Task: estimate the PET-MAD-S 1.6 (machine-learned potential) result for Ba2TiSTe2Se in Immm, orthorhombic.
Answer: formation energy per atom -1.87 eV atom⁻¹

Q: What does r2SCAN+SOC give for Hf4ZrN4 in I4/m, tetragonal (remark: doubtful: it includes the strain energy of another functional's geometry)?
A: The formation energy per atom is -1.72 eV atom⁻¹.

Task: estimate the PBEsol result for BaMn4O7 in P63/m (remark: not the ground state).
Answer: formation energy per atom -1.85 eV atom⁻¹

Q: What does PBEsol give for Nb3SnC in Cmcm?
A: The formation energy per atom is -0.45 eV atom⁻¹.

Q: What does PET-OMat-S (machine-learned potential) give for K2AuCuTe2 in C2/m, monoclinic?
A: The formation energy per atom is -0.64 eV atom⁻¹.

Task: estimate the r2SCAN+D3(BJ) result for TePCl in P3m1, trigonal.
Answer: formation energy per atom -0.19 eV atom⁻¹

Task: estimate the WC result for kesterite Cu2CdGeSe4 (remark: doubtful: it includes the strain energy of another functional's geometry).
Answer: formation energy per atom -0.24 eV atom⁻¹

Q: What does PBEsol+D3 give for HgSnBi in I4mm, tetragonal (remark: doubtful: it relaxed to a cell whose proportions differ from the given one's by over 8%)?
A: The formation energy per atom is 0.02 eV atom⁻¹.

Task: estimate the SevenNet-l3i5 (machine-learned potential) result for MgZn5S5Se in P3m1, trigonal.
Answer: formation energy per atom -0.89 eV atom⁻¹

Task: estimate the PBEsol result for MgZnMo2O8 in P2, monoclinic.
Answer: formation energy per atom -2.14 eV atom⁻¹

Q: What does PBEsol give for Pd5As in C2/m, monoclinic?
A: The formation energy per atom is -0.28 eV atom⁻¹.

Q: What does r2SCAN+SOC give for Pt5AgSi in P4/mmm, tetragonal?
A: The formation energy per atom is -0.28 eV atom⁻¹.

Q: What does MS-PBEl give for HfPdNiAl in F-43m, cubic?
A: The formation energy per atom is -0.75 eV atom⁻¹.

Q: What does r²SCAN give for TaP in I41md, tetragonal?
A: The formation energy per atom is -1.01 eV atom⁻¹.

Q: What does WC give for Au2ZnSiS2Te2 in C2, monoclinic (remark: doubtful: it includes the strain energy of another functional's geometry)?
A: The formation energy per atom is -0.18 eV atom⁻¹.

Task: estimate the PET-OMat-S (machine-learned potential) result for MnCu2Ga in P4/mmm, tetragonal.
Answer: formation energy per atom -0.05 eV atom⁻¹

Q: What does rVV10 give for Hf4ZrSTe9 in Cm, monoclinic?
A: The formation energy per atom is -0.86 eV atom⁻¹.

Q: What does PET-OMat-S (machine-learned potential) give for FeNi9Li2 in P4/mmm, tetragonal?
A: The formation energy per atom is -0.03 eV atom⁻¹.

Task: estimate the LDA result for CS2 in P-3m1, trigonal.
Answer: formation energy per atom 1.20 eV atom⁻¹

Task: estimate the mBEEF result for Sc8TeSe3 in I4mm (remark: doubtful: it includes the strain energy of another functional's geometry).
Answer: formation energy per atom -1.00 eV atom⁻¹

Q: What does r²SCAN give for ZrAgSb in Pnma, orthorhombic?
A: The formation energy per atom is -0.36 eV atom⁻¹.

Task: estimate the PBEsol result for LaCo2Ge2 in I4/mmm, tetragonal.
Answer: formation energy per atom -0.63 eV atom⁻¹

Q: What does r²SCAN give for pyrite-type MnTe2 (remark: doubtful: it includes the strain energy of another functional's geometry)?
A: The formation energy per atom is -0.39 eV atom⁻¹.
Measurements on MnTe2 (Pa-3) find a formation enthalpy of -30 kcal/mol, or -0.434 eV/atom (298 K).

Q: What does r²SCAN give for NpAs2 in P4/nmm, tetragonal?
A: The formation energy per atom is -0.95 eV atom⁻¹.

Task: estimate the LDA result for Rb3CoH6 in Fm-3m.
Answer: formation energy per atom -0.36 eV atom⁻¹

Task: estimate the PBEsol result for Cu2CaGeTe4 in Aem2, orthorhombic.
Answer: formation energy per atom -0.34 eV atom⁻¹

Q: What does LDA give for CO2 in Fm-3m, cubic?
A: The formation energy per atom is 1.99 eV atom⁻¹.

Q: What does HSE06 give for Ru3Ge in Pm-3m?
A: The formation energy per atom is 0.08 eV atom⁻¹.

Task: estimate the PBEsol result for PbCd4S5 in R3m, rhombohedral.
Answer: formation energy per atom -0.54 eV atom⁻¹

Task: estimate the SevenNet-0 (machine-learned potential) result for PdCuBiSeS in Cmc21.
Answer: formation energy per atom -0.30 eV atom⁻¹

Q: What does TM give for Hf3SbN in Pm-3m, cubic?
A: The formation energy per atom is -0.78 eV atom⁻¹.

Task: estimate the HSE06 result for LiScNiSi in F-43m, cubic.
Answer: formation energy per atom -0.70 eV atom⁻¹